Relaxed structures from a DFT study of Cr on Si's site at the C core of the 90° Shockley partial in SiC (F-43m)

They can include metastable forms and reference structures, such as a clean host or a free molecule. Learned potentials proposed many of the starting structures, and made any amorphous part.

The defect in the dipole's cell (C288CrSi287, charge -1, net moment 3 μB), relaxed in r2SCAN:
576
Lattice="15.0888 -15.1411 0.0158 16.9147 15.1411 -0.0209 0 0 12.3218" pbc="T T T"
C 15.709 -12.927 0.018
Si 17.456 -12.287 0.018
C 12.053 -10.415 0.017
C 17.394 -10.399 0.011
Si 13.834 -9.782 0.016
C 8.441 -7.875 0.016
C 13.823 -7.884 0.01
Si 15.606 -7.257 0.008
Si 10.241 -7.24 0.007
C 15.644 -5.364 0.005
Si 22.691 -4.795 0.015
Si 6.602 -4.694 0.014
Si 12.09 -4.715 0.003
C 22.729 -2.919 0.011
C 27.834 -2.908 0.01
C 6.527 -2.802 0.009
C 12.195 -2.822 0.001
Si 2.877 -2.196 0.016
Si 14.033 -2.197 0.001
C 2.625 -0.309 0.036
C 14.293 -0.313 0.002
C 29.337 -0.338 -0.004
Si 0.817 0.32 0.012
Si 6.053 0.361 0.02
C 16.277 2.211 -0.005
C 27.261 2.172 0.005
Si 29.04 2.825 0.007
Si 12.825 2.9 -0.002
C 18.154 4.732 -0.002
C 23.548 4.682 0.025
C 12.868 4.766 0.003
Si 25.352 5.335 0.006
Si 14.63 5.38 0.001
Si 19.952 5.353 0.003
C 9.339 7.241 -0.006
C 14.636 7.257 0.004
C 19.968 7.252 0.003
Si 11.104 7.855 0.015
Si 16.402 7.888 -0.001
Si 21.758 7.887 0.008
C 11.078 9.715 0.04
C 16.366 9.771 -0.003
C 21.733 9.789 -0.001
Si 12.823 10.364 0.006
Si 18.129 10.408 -0.004
C 18.035 12.296 -0.01
Si 14.461 12.911 -0.002
Si 24.489 -2.34 0.139
Si 10.914 0.502 0.138
Si 23.545 2.752 0.059
C 24.967 -0.531 0.505
C 26.402 -0.493 1.214
Si 8.815 0.506 1.168
C 20.031 -10.369 1.532
C 16.49 -7.886 1.547
C 21.774 -7.885 1.536
Si 18.26 -7.253 1.544
Si 23.545 -7.295 1.547
C 12.966 -5.351 1.549
C 18.29 -5.371 1.542
C 7.551 -5.295 1.55
Si 20.064 -4.756 1.542
Si 9.368 -4.66 1.511
Si 14.771 -4.73 1.546
C 20.144 -2.873 1.535
C 14.878 -2.836 1.547
C 9.411 -2.731 1.451
Si 21.92 -2.274 1.546
Si 26.927 -2.303 1.547
Si 11.338 -2.151 1.527
Si 16.696 -2.205 1.537
C 22.161 -0.386 1.484
C 16.935 -0.318 1.523
Si 18.762 0.309 1.494
C 3.262 2.227 1.539
C 13.647 2.221 1.539
C 18.96 2.198 1.524
C 8.45 2.32 1.467
Si 20.797 2.801 1.529
Si 4.982 2.902 1.52
Si 10.201 2.948 1.524
Si 15.426 2.851 1.538
C 15.496 4.738 1.54
C 20.847 4.708 1.54
C 26.238 4.68 1.534
C 10.22 4.796 1.537
Si 6.696 5.401 1.507
Si 11.99 5.384 1.542
Si 17.276 5.368 1.539
C 17.292 7.258 1.54
C 22.668 7.252 1.55
Si 13.747 7.879 1.545
Si 19.073 7.891 1.541
C 13.713 9.754 1.546
C 19.043 9.786 1.539
Si 15.465 10.396 1.537
Si 20.822 10.431 1.538
C 15.378 12.272 1.527
Si 17.112 12.93 1.529
C 16.91 14.819 1.518
C 13.048 -12.942 1.561
Si 14.806 -12.303 1.562
C 14.738 -10.409 1.554
Si 11.128 -9.808 1.56
Si 16.503 -9.775 1.551
C 11.131 -7.884 1.55
Si 12.929 -7.255 1.551
Si 7.546 -7.23 1.561
C 23.537 -5.45 1.552
Si 25.285 -4.835 1.616
C 3.828 -2.814 1.56
Si 5.612 -2.144 1.572
C 5.341 -0.257 1.617
C 11.757 -0.298 1.589
Si 3.483 0.342 1.57
Si 13.5 0.329 1.557
Si 30.184 0.3 1.551
C 24.378 2.101 1.643
Si 26.266 2.722 1.573
Si 22.658 5.325 1.566
C 11.989 7.246 1.552
C 25.238 -2.998 1.695
Si 23.932 0.222 1.845
Cr 27.419 0.205 2.829
C 9.093 -0.276 2.894
Si 8.601 -2.103 3.023
Si 21.342 0.267 3.01
Si 7.579 2.948 3.016
C 7.581 4.802 3.042
C 15.716 -12.93 3.098
Si 17.462 -12.29 3.099
C 12.055 -10.419 3.096
C 17.396 -10.404 3.09
Si 13.831 -9.785 3.093
Si 19.149 -9.762 3.082
C 8.442 -7.879 3.099
C 13.825 -7.885 3.089
C 19.132 -7.89 3.082
Si 15.607 -7.257 3.087
Si 20.895 -7.275 3.078
Si 10.237 -7.231 3.087
C 15.646 -5.366 3.084
C 20.903 -5.418 3.081
C 10.257 -5.3 3.073
Si 22.669 -4.845 3.086
Si 12.081 -4.704 3.088
Si 17.431 -4.736 3.082
Si 6.653 -4.636 3.096
C 22.674 -3.02 3.082
C 27.852 -2.873 3.092
C 12.165 -2.804 3.096
C 17.533 -2.848 3.078
C 6.648 -2.668 3.095
Si 2.869 -2.198 3.095
Si 14.024 -2.19 3.089
Si 19.325 -2.224 3.073
C 29.435 -0.378 3.074
C 2.632 -0.308 3.094
C 14.295 -0.307 3.11
C 19.543 -0.336 3.053
Si 0.826 0.316 3.086
Si 10.865 0.348 3.091
Si 16.104 0.324 3.082
C 11.016 2.238 3.059
C 16.285 2.212 3.075
C 21.657 2.155 3.091
C 27.221 2.232 3.082
C 5.824 2.351 3.071
Si 18.088 2.84 3.069
Si 29.01 2.801 3.08
Si 12.79 2.857 3.074
C 12.847 4.737 3.081
C 18.16 4.734 3.076
C 23.548 4.678 3.125
Si 25.356 5.328 3.088
Si 9.344 5.402 3.072
Si 14.619 5.366 3.079
Si 19.959 5.357 3.08
C 14.629 7.246 3.082
C 9.34 7.254 3.079
C 19.978 7.263 3.08
Si 11.109 7.855 3.097
Si 16.398 7.883 3.08
Si 21.773 7.904 3.086
C 11.091 9.707 3.121
C 16.362 9.767 3.079
C 21.764 9.829 3.079
Si 12.826 10.38 3.087
Si 18.125 10.407 3.077
C 18.03 12.294 3.072
Si 14.497 12.923 3.074
Si 6.016 0.501 3.219
Si 23.54 2.748 3.18
Si 24.359 -2.344 3.257
C 23.851 -0.513 3.717
Si 8.108 0.511 4.252
C 22.308 -0.503 4.394
C 13.046 -12.942 4.638
Si 14.806 -12.304 4.638
C 14.737 -10.409 4.634
C 20.031 -10.364 4.632
Si 11.148 -9.783 4.633
Si 16.503 -9.776 4.631
C 11.141 -7.87 4.627
C 16.489 -7.887 4.628
C 21.779 -7.88 4.619
Si 18.259 -7.256 4.623
Si 23.548 -7.281 4.634
Si 7.545 -7.231 4.639
Si 12.935 -7.249 4.627
C 12.972 -5.351 4.623
C 18.287 -5.376 4.622
C 23.546 -5.427 4.639
C 7.55 -5.298 4.636
Si 20.061 -4.767 4.619
Si 9.365 -4.662 4.625
Si 14.775 -4.73 4.624
C 20.135 -2.893 4.616
C 3.811 -2.832 4.63
C 14.884 -2.84 4.623
C 9.403 -2.733 4.621
Si 21.909 -2.328 4.603
Si 16.697 -2.204 4.618
Si 26.969 -2.243 4.633
Si 5.577 -2.145 4.633
C 26.75 -0.382 4.591
C 16.936 -0.319 4.617
Si 13.436 0.341 4.646
Si 18.74 0.315 4.597
Si 30.186 0.299 4.592
C 3.256 2.228 4.628
C 13.636 2.223 4.619
C 18.947 2.205 4.613
C 8.44 2.321 4.551
Si 15.423 2.848 4.614
Si 20.777 2.818 4.615
Si 26.344 2.812 4.63
Si 4.978 2.909 4.623
Si 10.195 2.903 4.597
C 15.493 4.736 4.619
C 20.84 4.72 4.624
C 26.274 4.726 4.633
C 10.217 4.768 4.607
Si 22.651 5.338 4.646
Si 6.699 5.401 4.593
Si 11.984 5.374 4.623
Si 17.276 5.365 4.617
C 11.987 7.238 4.633
C 17.29 7.254 4.62
C 22.665 7.259 4.63
Si 13.747 7.875 4.622
Si 19.071 7.886 4.621
C 13.716 9.748 4.622
C 19.039 9.779 4.617
Si 15.467 10.395 4.622
Si 20.816 10.421 4.617
C 15.383 12.269 4.62
Si 17.118 12.932 4.617
C 16.931 14.823 4.62
Si 25.304 -4.817 4.677
C 25.285 -2.969 4.728
Si 11.295 -2.153 4.651
C 5.168 -0.282 4.686
C 11.575 -0.268 4.694
Si 3.422 0.333 4.655
C 24.557 2.141 4.737
Si 25.019 0.258 4.929
C 7.828 -0.283 5.963
Si 21.513 0.26 6.034
Si 19.336 -2.221 6.147
Si 8.321 -2.137 6.096
C 19.629 -0.338 6.095
C 29.38 -0.341 6.149
Si 16.092 0.323 6.149
Si 27.581 0.265 6.082
C 21.688 2.158 6.131
C 5.876 2.256 6.148
Si 7.589 2.935 6.103
C 7.58 4.79 6.128
Si 9.345 5.388 6.146
C 15.715 -12.926 6.183
Si 17.459 -12.286 6.18
C 12.056 -10.413 6.177
C 17.397 -10.397 6.172
Si 13.836 -9.78 6.174
Si 19.148 -9.743 6.164
C 8.441 -7.874 6.182
C 13.824 -7.882 6.17
C 19.138 -7.869 6.163
Si 15.607 -7.255 6.168
Si 20.907 -7.254 6.16
Si 10.241 -7.24 6.167
C 15.644 -5.363 6.166
C 20.928 -5.381 6.163
C 10.272 -5.325 6.153
Si 22.702 -4.784 6.177
Si 6.602 -4.693 6.175
Si 12.09 -4.715 6.163
Si 17.432 -4.734 6.162
C 22.755 -2.901 6.176
C 27.851 -2.917 6.169
C 6.527 -2.802 6.171
C 12.195 -2.822 6.161
C 17.537 -2.845 6.158
Si 2.879 -2.196 6.182
Si 14.033 -2.197 6.162
C 2.634 -0.309 6.209
C 14.292 -0.313 6.162
Si 0.83 0.32 6.185
Si 6.053 0.361 6.182
C 16.277 2.212 6.156
C 27.27 2.165 6.174
C 11.072 2.347 6.153
Si 18.08 2.843 6.151
Si 23.549 2.754 6.217
Si 29.045 2.825 6.16
Si 12.825 2.9 6.158
C 18.153 4.733 6.159
C 23.549 4.684 6.188
C 12.867 4.766 6.163
Si 25.352 5.337 6.167
Si 14.63 5.381 6.16
Si 19.952 5.354 6.163
C 9.341 7.242 6.154
C 14.636 7.257 6.163
C 19.968 7.253 6.164
Si 11.105 7.856 6.175
Si 16.402 7.887 6.162
Si 21.757 7.887 6.168
C 11.083 9.716 6.201
C 16.367 9.769 6.163
C 21.733 9.79 6.16
Si 12.83 10.362 6.163
Si 18.13 10.408 6.16
C 18.039 12.294 6.159
Si 14.477 12.909 6.151
Si 24.529 -2.317 6.319
Si 10.914 0.502 6.299
C 25.055 -0.499 6.761
Si 8.815 0.506 7.328
C 26.593 -0.488 7.487
C 9.411 -2.73 7.612
C 22.162 -0.382 7.633
C 8.45 2.319 7.628
C 13.055 -12.935 7.719
Si 14.815 -12.298 7.72
C 14.739 -10.406 7.715
C 20.032 -10.367 7.693
Si 11.131 -9.806 7.716
Si 16.505 -9.773 7.711
C 11.13 -7.885 7.711
C 16.491 -7.885 7.708
C 21.777 -7.883 7.697
Si 12.929 -7.255 7.711
Si 18.261 -7.252 7.704
Si 23.547 -7.293 7.707
Si 7.545 -7.228 7.722
C 12.966 -5.351 7.709
C 18.291 -5.37 7.702
C 23.543 -5.447 7.714
C 7.55 -5.294 7.712
Si 20.067 -4.754 7.702
Si 9.368 -4.66 7.671
Si 14.771 -4.73 7.707
C 20.147 -2.87 7.694
C 3.829 -2.814 7.724
C 14.878 -2.836 7.707
Si 21.923 -2.272 7.703
Si 26.968 -2.323 7.712
Si 11.338 -2.151 7.688
Si 16.695 -2.204 7.697
Si 5.613 -2.144 7.735
C 11.757 -0.298 7.75
C 16.934 -0.318 7.683
Si 3.488 0.343 7.736
Si 13.5 0.329 7.718
Si 18.76 0.311 7.653
Si 30.179 0.31 7.689
C 3.264 2.229 7.702
C 13.647 2.221 7.7
C 18.959 2.199 7.685
Si 26.273 2.728 7.71
Si 20.796 2.803 7.688
Si 4.984 2.904 7.681
Si 10.201 2.948 7.685
Si 15.425 2.851 7.699
C 15.495 4.738 7.701
C 20.846 4.709 7.701
C 26.242 4.671 7.703
C 10.221 4.796 7.697
Si 22.655 5.328 7.726
Si 6.698 5.402 7.668
Si 11.99 5.383 7.702
Si 17.276 5.368 7.7
C 11.99 7.244 7.713
C 17.292 7.257 7.703
C 22.668 7.254 7.711
Si 13.748 7.876 7.706
Si 19.073 7.89 7.703
C 13.715 9.75 7.708
C 19.044 9.785 7.702
Si 15.464 10.396 7.701
Si 20.823 10.43 7.701
C 15.375 12.279 7.696
Si 17.112 12.93 7.695
C 16.897 14.82 7.696
Si 25.294 -4.837 7.778
C 5.345 -0.256 7.781
C 24.381 2.109 7.81
C 25.265 -2.997 7.863
Si 23.913 0.231 8.009
C 9.093 -0.276 9.055
Si 27.398 0.267 9.12
Si 19.149 -9.762 9.244
C 13.823 -7.887 9.25
C 19.131 -7.889 9.243
Si 15.606 -7.258 9.247
Si 20.895 -7.275 9.239
Si 10.236 -7.231 9.248
C 15.644 -5.367 9.245
C 20.902 -5.419 9.241
C 10.257 -5.301 9.234
Si 22.668 -4.848 9.246
Si 12.081 -4.704 9.249
Si 17.43 -4.736 9.242
C 22.672 -3.023 9.238
C 17.532 -2.848 9.237
Si 19.323 -2.224 9.231
Si 8.602 -2.103 9.185
C 19.543 -0.336 9.21
C 29.28 -0.335 9.189
Si 0.822 0.321 9.246
Si 16.104 0.324 9.243
Si 21.339 0.267 9.167
C 11.016 2.238 9.22
C 16.284 2.212 9.236
C 27.242 2.167 9.228
C 5.825 2.352 9.233
Si 18.087 2.84 9.23
Si 29.032 2.817 9.23
Si 7.579 2.947 9.177
Si 12.79 2.856 9.235
C 12.847 4.736 9.242
C 18.159 4.734 9.237
C 7.581 4.801 9.203
Si 25.352 5.329 9.248
Si 9.343 5.4 9.233
Si 14.619 5.365 9.241
Si 19.958 5.356 9.241
C 14.629 7.246 9.245
C 9.339 7.251 9.24
C 19.978 7.263 9.242
Si 16.397 7.883 9.243
Si 21.773 7.904 9.247
C 16.361 9.769 9.242
C 21.765 9.829 9.24
Si 18.125 10.406 9.24
C 18.028 12.294 9.235
Si 14.464 12.918 9.226
C 15.717 -12.927 9.26
Si 17.464 -12.288 9.26
C 12.05 -10.422 9.255
C 17.395 -10.403 9.252
Si 13.833 -9.784 9.253
C 8.441 -7.88 9.259
Si 6.653 -4.636 9.258
C 27.846 -2.902 9.264
C 12.165 -2.804 9.257
C 6.649 -2.668 9.257
Si 2.868 -2.199 9.258
Si 14.024 -2.191 9.25
C 2.627 -0.308 9.259
C 14.296 -0.307 9.271
Si 10.865 0.348 9.252
C 21.656 2.156 9.251
Si 23.533 2.758 9.338
C 23.544 4.684 9.286
Si 11.108 7.848 9.258
C 11.091 9.697 9.283
Si 12.826 10.362 9.253
Si 24.355 -2.349 9.407
Si 6.019 0.501 9.381
C 23.833 -0.516 9.845
Si 8.109 0.511 10.414
C 22.3 -0.508 10.55
C 26.719 -0.374 10.694
C 8.44 2.321 10.712
C 13.036 -12.939 10.795
Si 14.806 -12.304 10.798
C 14.733 -10.411 10.795
C 20.03 -10.365 10.793
Si 11.148 -9.784 10.797
Si 16.501 -9.777 10.792
C 11.139 -7.873 10.788
C 16.487 -7.889 10.788
C 21.777 -7.883 10.78
Si 12.934 -7.25 10.789
Si 18.257 -7.257 10.783
Si 23.546 -7.285 10.795
Si 7.544 -7.23 10.799
C 12.971 -5.352 10.784
C 18.284 -5.378 10.782
C 23.541 -5.433 10.799
C 7.55 -5.298 10.796
Si 20.057 -4.77 10.779
Si 25.298 -4.827 10.835
Si 9.365 -4.663 10.786
Si 14.774 -4.731 10.785
C 20.129 -2.896 10.773
C 3.811 -2.833 10.79
C 14.884 -2.841 10.783
C 9.404 -2.733 10.782
Si 21.901 -2.335 10.759
Si 26.952 -2.265 10.791
Si 11.295 -2.153 10.813
Si 16.697 -2.205 10.779
Si 5.577 -2.145 10.793
C 5.169 -0.283 10.846
C 16.937 -0.319 10.778
Si 3.424 0.334 10.814
Si 13.436 0.341 10.807
Si 18.741 0.313 10.758
Si 30.14 0.307 10.757
C 3.256 2.228 10.789
C 13.636 2.222 10.78
C 18.947 2.203 10.774
Si 15.423 2.848 10.776
Si 20.776 2.817 10.777
Si 26.336 2.808 10.799
Si 4.979 2.909 10.785
Si 10.195 2.903 10.759
C 15.493 4.735 10.78
C 20.839 4.719 10.785
C 26.276 4.715 10.783
C 10.216 4.768 10.768
Si 22.649 5.339 10.808
Si 6.698 5.399 10.754
Si 11.984 5.372 10.785
Si 17.276 5.364 10.778
C 11.987 7.236 10.796
C 17.291 7.253 10.781
C 22.665 7.26 10.792
Si 13.747 7.871 10.787
Si 19.071 7.885 10.782
C 13.714 9.745 10.789
C 19.039 9.778 10.778
Si 15.461 10.399 10.781
Si 20.817 10.421 10.778
C 15.366 12.288 10.774
Si 17.108 12.931 10.773
C 16.886 14.823 10.76
C 25.27 -2.979 10.883
C 11.575 -0.268 10.855
C 24.55 2.141 10.888
Si 24.958 0.25 11.067
C 7.829 -0.283 12.124
Si 21.514 0.256 12.203
Si 27.526 0.277 12.243
Si 19.146 -9.746 12.325
C 19.134 -7.873 12.324
Si 20.903 -7.259 12.321
C 20.92 -5.389 12.323
C 10.272 -5.326 12.314
Si 17.431 -4.736 12.323
C 17.536 -2.846 12.319
Si 19.335 -2.223 12.309
Si 8.321 -2.137 12.257
C 19.631 -0.341 12.257
Si 16.093 0.323 12.31
C 21.687 2.155 12.292
C 5.876 2.256 12.309
C 11.072 2.347 12.314
Si 18.081 2.842 12.313
Si 7.588 2.934 12.264
C 7.579 4.789 12.289
Si 9.345 5.387 12.307
